Simulation summary

Cr3C2 (R-3c), (0001) surface, 4.5 Å thick film / PBEsol+SOC / near-Fermi-level density of states (DOS, window half-width ≈ 0.2 eV) 0.850 states/eV per atom / largest atomic spin magnetic moment 0.559 μ_B / maximum absolute local orbital moment 0.002 μ_B
Hf2Co4Ga3 (C2/m) / r2SCAN meta-GGA / near-Fermi-level density of states (DOS, window half-width ≈ 0.2 eV) 0.372 states/eV per atom / spin polarization P close to the Fermi level 43.41 % / largest atomic spin magnetic moment 1.024 μ_B
LaNi4Zn2 (I4/mmm), (101) surface, 11.7 Å thick film / vdW-DF2 / near-Fermi-level density of states (DOS, window half-width ≈ 0.2 eV) 0.626 states/eV per atom
AuBi (Fddd), (001) surface, 11.6 Å thick film / r2SCAN meta-GGA / near-Fermi-level density of states (DOS, window half-width ≈ 0.2 eV) 0.460 states/eV per atom
TiW2NbO8 (Imm2), (010) surface, 6.9 Å thick film / r2SCAN meta-GGA / near-Fermi-level density of states (DOS, window half-width ≈ 0.2 eV) 0.466 states/eV per atom
RuIr3 (Pm-3m), (111) surface, 4.4 Å thick film / DFT-LDA (remark: doubtful) / near-Fermi-level density of states (DOS, window half-width ≈ 0.2 eV) 1.663 states/eV per atom
VAu (P21/m), (010) surface, 8.2 Å thick film / GGA-PBEsol / near-Fermi-level density of states (DOS, window half-width ≈ 0.2 eV) 0.806 states/eV per atom
MoSi2-type Au2Al, (101) surface, 6.2 Å thick film / HSE06 hybrid DFT / near-Fermi-level density of states (DOS, window half-width ≈ 0.2 eV) 0.288 states/eV per atom